MnFe6Co (R-3m) by r2SCAN -> interband ε2 (0.5 eV) 55, interband ε2 (0.75 eV) 50, interband ε2 (1 eV) 31, interband ε2 (1.25 eV) 22, interband ε2 (1.5 eV) 20, interband ε2 (2 eV) 18